Calculated properties

With rev-vdW-DF2, we obtain for orthorhombic nickel monoboride (NiB) (space group Cmcm) an electronic DOS in a window of about ±0.2 eV centered on the Fermi energy of 0.295 states/eV per atom and an average band velocity magnitude at EF of 4.649 10⁵ m/s.